RPBE run on substitutional Ni–V_Ru pair diffusion along the Σ3 (111)[1-10] symmetric tilt grain boundary in CsCl-type RuAl (remark: not checked against measurements) finished: energy of the defect at the boundary minus that of the same defect in bulk RuAl = -0.76 eV